Simulation summary

monoclinic Al₂TaNbO₈ (Cm)
functional: DFT (PBEsol)
calculated max. energy gap near EF: 3.675 eV
calculated HOMO-LUMO energy gap ΔEHL: 3.675 eV

tetragonal Zr₂TiNi₄Sb₄ (I4̄2m)
functional: TASK
calculated max. energy gap near EF: 0.771 eV
calculated HOMO-LUMO energy gap ΔEHL: 0.771 eV

YAlO₃ perovskite, calcium incorporated on the yttrium sublattice, site fraction 1/8
functional: hybrid DFT (HSE06)
calculated max. energy gap near EF: 7.154 eV
calculated HOMO-LUMO energy gap ΔEHL: 0.000 eV
total spin moment per cell: 1 μB
maximum spin magnetic moment on a single atom: 0.165 μB

Zr₃S₂Se₄, bismuth incorporated on the selenium sublattice (site 1 of 2) in a sheet, site fraction 1/12
functional: hybrid DFT (HSE06)
calculated max. energy gap near EF: 0.425 eV
calculated HOMO-LUMO energy gap ΔEHL: 0.000 eV

monoclinic RbH₃O₂ (Cc)
functional: HSEsol
calculated max. energy gap near EF: 5.839 eV
calculated HOMO-LUMO energy gap ΔEHL: 5.839 eV

rhombohedral Sr₂CuO₂Cl (R3̄m), bromine incorporated on the chlorine sublattice, site fraction 1/4
functional: hybrid DFT (HSE06)
calculated max. energy gap near EF: 4.222 eV
calculated HOMO-LUMO energy gap ΔEHL: 4.222 eV

HPbOI, P substituting for O in a sheet, 16.7% P
functional: hybrid DFT (HSE06)
remark: doubtful
calculated max. energy gap near EF: 1.487 eV
total spin moment per cell: 1 μB

monoclinic Si₅Ge₄Sn (Cm), neutral germanium self-interstitial, simulation box of 30 atoms
functional: hybrid DFT (HSE06)
calculated max. energy gap near EF: 0.510 eV
calculated HOMO-LUMO energy gap ΔEHL: 0.000 eV